Simulation summary

Within r²SCAN, MgMn2B4 [Immm] is found to have a decomposition energy (negative if stable) of 78 meV/atom and a D(E_F) of 0.30 per eV per atom.
Within r²SCAN, SrBi₂Se₄ [P2₁/m] (spin-paired calculation) is found to have a density ρ of 6.15 g/cm^3 and an E_coh of 3.33 eV/atom.
Within r²SCAN, Sr2TiReO6 [P4/mcc] is found to have a density ρ of 6.88 g/cm^3 and an E_coh of 6.19 eV/atom.
Within r²SCAN+rVV10, Fe₃Zn₃As₄ [C2/m] is found to have a density ρ of 6.98 g/cm^3, a decomposition energy (negative if stable) of 74 meV/atom, an E_coh of 3.29 eV/atom and a D(E_F) of 0.27 per eV per atom.
Within r²SCAN, Sc₂Cr₃S₁₂ [C2/m] is found to have a calculated VBM–CBM gap of 0.30 eV.
RuPoBr₆ [R3̄m] was studied in r²SCAN+rVV10, where its cell volume per atom equals 38.1 A^3/atom.
Cu₄VO₄ [Immm] was studied in r²SCAN+U, where its maximum local magnetic moment equals 0.88 μ_B, its saturation magnetization equals 0.00 T and its magnetic energy difference ΔE = E_other − E_FM (lowest-energy other order) equals -27 meV per magnetic atom.
The (111) face of Co₃Se₄ [C2/c] was studied in r²SCAN, where its workfunction equals 5.26 eV.